formula & symmetry & case & method & remark & ¹⁰⁷Ag A-tensor principal component (smallest in magnitude) [MHz] & ¹⁰⁷Ag A-tensor principal component (second largest in magnitude) [MHz] & ¹⁰⁷Ag A-tensor principal component (largest in magnitude) [MHz] & A_iso,cp(¹⁰⁷Ag) [MHz] \\
\hline
tetragonal SrTiO3 & I4/mcm, No. 140 & silver-for-titanium substitution (Ag_{Ti}), charge -2, spin 1/2, about Ci symmetry, nucleus: Ag with 6 O at 2.07 to 2.24 Å, part of the defect and with the most spin & HSE06 & transition-metal guests' couplings missed their lab check; some of the distortion may be the host's own; the orbital term is left out, and may be large & 21.1 & 93.5 & 155 & 22.4 \\